Calculated properties

Within DD-PBE0 on HSE06 geometries, a Ti vacancy in rutile titania (space group P42/mnm) (charge -3, spin 1/2, about C1 symmetry, nucleus: O with 3 Ti at 1.93 to 2.01 Å, 2.66 Å from the atom with the most spin) (remark: this charge is never the stable one) is found to have an isotropic ¹⁷O hyperfine coupling a of -4.45 MHz, an axial ¹⁷O hyperfine coupling b (A∥ = a + 2b) of -4.35 MHz and a net spin on the atom (in its Voronoi cell) of 0.024 electrons.
An Al vacancy in theta-aluminium oxide (charge +1, spin 1, on the Al site with 4 O at a mean 1.77 Å, about C1 symmetry, nucleus: O with 4 Al at 1.81 to 2.03 Å, 2.65 Å from the atom with the most spin) was studied in PBEsol on HSE06 geometries (remark: the state is in doubt), where its isotropic ¹⁷O hyperfine coupling a equals -2.32 MHz, its axial ¹⁷O hyperfine coupling b (A∥ = a + 2b) equals -3.45 MHz, its quadrupole coupling eQVzz/h of ¹⁷O equals -1.03 MHz and its net spin on the atom (in its Voronoi cell) equals 0.040 electrons.
A Ga-on-Sn substitution in cassiterite (stannic oxide) (charge +1, spin 1, about C2v symmetry, nucleus: O with 2 Sn at 2.19 Å and 1 Ga at 2.21 Å, with the most spin, mean of 2 alike) was studied in r²SCAN on HSE06 geometries (remark: in a test radical the isotropic part was over 25% off the all-electron value), where its isotropic ¹⁷O hyperfine coupling a equals -46.9 MHz and its axial ¹⁷O hyperfine coupling b (A∥ = a + 2b) equals -58.3 MHz.
Within DD-PBE0 on HSE06 geometries, interstitial Zr in monoclinic ZrO2 (space group P21/c) (charge +3, spin 1/2, about C1 symmetry, nucleus: O with 4 Zr at 2.03 to 2.25 Å, 2.03 Å from the atom with the most spin) is found to have an isotropic ¹⁷O hyperfine coupling a of -1.23 MHz, an axial ¹⁷O hyperfine coupling b (A∥ = a + 2b) of -3.92 MHz, a quadrupole coupling eQVzz/h of ¹⁷O of -2.15 MHz and a net spin on the atom (in its Voronoi cell) of 0.029 electrons.
Within r²SCAN on HSE06 geometries, an O-on-N substitution in cubic boron nitride (charge 0, spin 1/2, about Td symmetry, nucleus: O with 4 B at 1.65 Å, part of the defect, 1.65 Å from the atom with the most spin) (remark: this charge is never the stable one; may not be the lowest state of this charge; not fully relaxed; the cell is far too small for this state; in a test radical the isotropic part was over 25% off the all-electron value) is found to have an isotropic ¹⁷O hyperfine coupling a of -176 MHz and an axial ¹⁷O hyperfine coupling b (A∥ = a + 2b) of 0.00 MHz.
Within DD-PBE0 on HSE06 geometries, an Ag-on-Si substitution in quartz (silicon dioxide) (space group P3221) (charge -2, spin 1/2, about C2 symmetry, nucleus: O with 1 Si at 1.55 Å and 1 Ag at 2.19 Å, 2.19 Å from the atom with the most spin, mean of 2 alike) is found to have an isotropic ¹⁷O hyperfine coupling a of -41.9 MHz, an axial ¹⁷O hyperfine coupling b (A∥ = a + 2b) of -11.0 MHz, a quadrupole coupling eQVzz/h of ¹⁷O of -3.14 MHz and a net spin on the atom (in its Voronoi cell) of 0.061 electrons.
Within PBEsol on HSE06 geometries, a Ni-on-Hf substitution in monoclinic hafnium dioxide (charge -2, spin 1, about C1 symmetry, nucleus: O with 3 Hf at 2.08 to 2.20 Å and 1 Ni at 2.30 Å, 2.3 Å from the atom with the most spin) is found to have an isotropic ¹⁷O hyperfine coupling a of -11.0 MHz, an axial ¹⁷O hyperfine coupling b (A∥ = a + 2b) of -3.77 MHz, a quadrupole coupling eQVzz/h of ¹⁷O of 0.51 MHz and a net spin on the atom (in its Voronoi cell) of 0.040 electrons.
Within r²SCAN on HSE06 geometries, a Cu-on-Ti substitution in antiferrodistortive strontium titanium oxide (charge -2, spin 1/2, about C1 symmetry, nucleus: O with 1 Ti at 1.81 Å, 1 Cu at 2.10 Å and 4 Sr at 2.59 to 2.87 Å, 2.1 Å from the atom with the most spin, mean of 2 alike) (remark: some of the distortion may be the host's own; in a test radical the isotropic part was over 25% off the all-electron value) is found to have an isotropic ¹⁷O hyperfine coupling a of -8.67 MHz and an axial ¹⁷O hyperfine coupling b (A∥ = a + 2b) of -3.41 MHz.
The complex formed by a Si-on-Ga substitution and an interstitial F atom in IGZO (space group P2/m) (Ga and Zn ordered in rows, charge +1, spin 1/2, about C1 symmetry, nucleus: O with 1 Ga at 1.87 Å and 2 Zn at 1.96 to 2.05 Å, 2.25 Å from the atom with the most spin) was studied in HSE (remark: a lower, rearranged state exists), where its isotropic ¹⁷O hyperfine coupling a equals -77.8 MHz, its axial ¹⁷O hyperfine coupling b (A∥ = a + 2b) equals -53.7 MHz, its quadrupole coupling eQVzz/h of ¹⁷O equals -4.30 MHz, its field-gradient asymmetry η equals 0.76, its net spin on the atom (in its Voronoi cell) equals 0.322 electrons and its net s spin on the atom (in its PAW sphere) equals 0.012 electrons.
Within r²SCAN on HSE06 geometries, the complex formed by a N-on-O substitution and an O vacancy in monoclinic gallia (charge 0, spin 1/2, on the O site with 3 Ga at a mean 1.91 Å and the O site with 4 Ga at a mean 2.01 Å, about Cs symmetry, nucleus: O with 3 Ga at 1.84 to 1.95 Å, 1.85 Å from the atom with the most spin, mean of 2 alike) (remark: this charge is never the stable one; in a test radical the isotropic part was over 25% off the all-electron value) is found to have an isotropic ¹⁷O hyperfine coupling a of -52.2 MHz and an axial ¹⁷O hyperfine coupling b (A∥ = a + 2b) of -10.3 MHz.
N on the O site in sinoite (disilicon dinitride oxide) (charge +1, spin 1, about Cs symmetry, nucleus: O with 2 Si at 1.62 to 1.63 Å, 5.18 Å from the atom with the most spin, mean of 2 alike) was studied in DD-PBE0 on HSE06 geometries (remark: HSE06, which gave the structure, may spread the hole too far), where its isotropic ¹⁷O hyperfine coupling a equals -1.34 MHz, its axial ¹⁷O hyperfine coupling b (A∥ = a + 2b) equals -0.31 MHz, its quadrupole coupling eQVzz/h of ¹⁷O equals -5.34 MHz and its net spin on the atom (in its Voronoi cell) equals 0.003 electrons.
Within DD-PBE0 on HSE06 geometries, the complex formed by an Al-on-Si substitution and an interstitial O atom in β-silicon nitride (charge +1, spin 1, about C1 symmetry, nucleus: O with 1 N at 1.45 Å and 1 Al at 1.92 Å, part of the defect, 3.63 Å from the atom with the most spin) is found to have an isotropic ¹⁷O hyperfine coupling a of -17.7 MHz, an axial ¹⁷O hyperfine coupling b (A∥ = a + 2b) of -36.2 MHz and a net spin on the atom (in its Voronoi cell) of 0.413 electrons.
Within HSE, the complex formed by a C-on-O substitution and an O vacancy in HZO (space group Pc) (polar orthorhombic phase, Hf and Zr in alternate (001) planes, charge +3, spin 1/2, on the O site with 1 Hf and 2 Zr at a mean 2.11 Å and the O site with 2 Hf and 1 Zr at a mean 2.11 Å, about C1 symmetry, nucleus: O with 2 Hf at 2.08 to 2.22 Å and 2 Zr at 2.14 to 2.25 Å, 4.23 Å from the atom with the most spin) is found to have an isotropic ¹⁷O hyperfine coupling a of -8.48 MHz, an axial ¹⁷O hyperfine coupling b (A∥ = a + 2b) of -3.25 MHz, a quadrupole coupling eQVzz/h of ¹⁷O of -1.40 MHz, a field-gradient asymmetry η of 0.51, a net spin on the atom (in its Voronoi cell) of 0.018 electrons and a net s spin on the atom (in its PAW sphere) of 0.001 electrons.
Within DD-PBE0 on HSE06 geometries, N on O's site next to a vacancy of O in HfSiO4 (space group I41/amd) (charge 0, spin 1/2, about Cs symmetry, nucleus: O with 1 Si at 1.63 Å and 2 Hf at 2.14 to 2.22 Å, 3.5 Å from the atom with the most spin, mean of 2 alike) (remark: this charge is never the stable one) is found to have an isotropic ¹⁷O hyperfine coupling a of -7.49 MHz, an axial ¹⁷O hyperfine coupling b (A∥ = a + 2b) of -2.71 MHz, a quadrupole coupling eQVzz/h of ¹⁷O of -2.59 MHz and a net spin on the atom (in its Voronoi cell) of 0.032 electrons.
A vacancy of O in MgO (space group Fm-3m) (charge +1, spin 1/2, about Oh symmetry, nucleus: O with 6 Mg at 2.08 to 2.14 Å, 2.08 Å from the atom with the most spin, mean of 12 alike) was studied in r²SCAN on HSE06 geometries (remark: in a test radical the isotropic part was over 25% off the all-electron value), where its isotropic ¹⁷O hyperfine coupling a equals -14.6 MHz and its axial ¹⁷O hyperfine coupling b (A∥ = a + 2b) equals -3.26 MHz.
O at a substitutional site in diamond (carbon) (charge -1, spin 1/2, about Cs symmetry, nucleus: O with 2 C at 1.39 Å, part of the defect, 2.03 Å from the atom with the most spin) was studied in r²SCAN on HSE06 geometries (remark: in a test radical the isotropic part was over 25% off the all-electron value), where its isotropic ¹⁷O hyperfine coupling a equals -49.7 MHz and its axial ¹⁷O hyperfine coupling b (A∥ = a + 2b) equals -13.3 MHz.
Within PBEsol on HSE06 geometries, the complex formed by a N-on-O substitution and an interstitial H atom in rutile germanium oxide (charge +1, spin 1/2, about Cs symmetry, nucleus: O with 3 Ge at 1.88 to 1.91 Å, 2.68 Å from the atom with the most spin, mean of 2 alike) is found to have an isotropic ¹⁷O hyperfine coupling a of -1.07 MHz, an axial ¹⁷O hyperfine coupling b (A∥ = a + 2b) of -4.16 MHz, a quadrupole coupling eQVzz/h of ¹⁷O of 7.30 MHz and a net spin on the atom (in its Voronoi cell) of 0.022 electrons.
Within r²SCAN on HSE06 geometries, a N-on-O substitution in bixbyite yttrium(III) oxide (charge +2, spin 1/2, about C1 symmetry, nucleus: O with 1 N at 1.38 Å and 3 Y at 2.27 to 2.57 Å, 1.38 Å from the atom with the most spin) (remark: in a test radical the isotropic part was over 25% off the all-electron value) is found to have an isotropic ¹⁷O hyperfine coupling a of -40.0 MHz and an axial ¹⁷O hyperfine coupling b (A∥ = a + 2b) of -41.4 MHz.
The complex formed by an O-on-C substitution and a Si vacancy in beta-silicon carbide (3C polytype, charge +1, spin 3/2, about C3v symmetry, nucleus: O with 3 Si at 1.84 to 1.85 Å, part of the defect, 3.5 Å from the atom with the most spin) was studied in DD-PBE0 on HSE06 geometries (remark: a state with opposed spins is lower; not HSE06's ground state), where its isotropic ¹⁷O hyperfine coupling a equals -1.98 MHz, its axial ¹⁷O hyperfine coupling b (A∥ = a + 2b) equals -0.76 MHz, its quadrupole coupling eQVzz/h of ¹⁷O equals 6.46 MHz and its net spin on the atom (in its Voronoi cell) equals 0.024 electrons.
Within DD-PBE0 on HSE06 geometries, the complex formed by a N-on-O substitution and an O vacancy in wurtzite zinc(II) oxide (charge +2, spin 1/2, about Cs symmetry, nucleus: O with 4 Zn at 1.96 to 2.00 Å, 3.17 Å from the atom with the most spin, mean of 2 alike) is found to have an isotropic ¹⁷O hyperfine coupling a of -11.6 MHz, an axial ¹⁷O hyperfine coupling b (A∥ = a + 2b) of -8.52 MHz, a quadrupole coupling eQVzz/h of ¹⁷O of -0.89 MHz and a net spin on the atom (in its Voronoi cell) of 0.049 electrons.
Within PBEsol on HSE06 geometries, a Li-on-In substitution in bixbyite indium sesquioxide (charge -1, spin 1/2, on the In site with 6 O at a mean 2.19 Å, about C1 symmetry, nucleus: O with 3 In at 2.17 to 2.28 Å, with the most spin) (remark: this charge is never the stable one) is found to have an isotropic ¹⁷O hyperfine coupling a of -23.3 MHz, an axial ¹⁷O hyperfine coupling b (A∥ = a + 2b) of -86.1 MHz, a quadrupole coupling eQVzz/h of ¹⁷O of -7.08 MHz and a net spin on the atom (in its Voronoi cell) of 0.588 electrons.